Computed values

formula & space group & method & E$_f$ [eV/atom] \\
\hline
orthorhombic TiMo$_2$Ga$_9$ & Fmmm, No. 69 & DFT (r2SCAN) & -0.21 \\
cubic RuLiZn$_2$ & Fm$\bar{3}$m, No. 225 & hybrid DFT (HSE06) & -0.11 \\